DFT results

Compound  Case  Functional  Remark  Computed electronic band gap of the thin slab prior to the step, with surface states included [eV]  Slab HOMO energy vs. vacuum before the reaction step [eV]  Energy of the lowest unoccupied state of the initial slab, referenced to vacuum [eV]
amorphous Si3N4 with 4.3 NH2 and 4.3 NH per nm²  etch step (*N)2SiF2 + H2O(g) → (*N)SiF2(OH) + *NH (H2O breaking the Si-N back bond; once the site has reacted with 1 HF; the site also has a dative bond to *NH), at the Si that starts bonded to F at 1.64, F at 1.68, N at 1.86, N at 1.96 and N at 1.97 Å, whose 1.96 Å bond breaks, 1.16 nm² cell  HSE06-D3(BJ)//r2SCAN+rVV10  one patch of a glass that a learned potential made; one site of one small amorphous model; the surface is metastable, as it has a lower form  4.63  -5.87  -1.24